{"formula": "MoOCl₂ adsorbate on the silicon-terminated (110) face of Mo₃Si already covered by 17.7 additional silicon atoms per square nanometer", "case": "slab area 1.35 × 10⁻¹⁴ cm² per cell", "xc": "rev-vdW-DF2", "remark": "the search may have missed a lower arrangement of the layer", "closest Mo(ads)–Si(surf) contact [angstrom]": 2.44, "closest Cl(ads)–Si(surf) contact [angstrom]": 2.34, "closest O(ads)–Si(surf) contact [angstrom]": 1.64, "longest Mo-Cl bond length in the adsorbate [angstrom]": 2.54, "adsorbate Mo–O bond length [angstrom]": 1.98}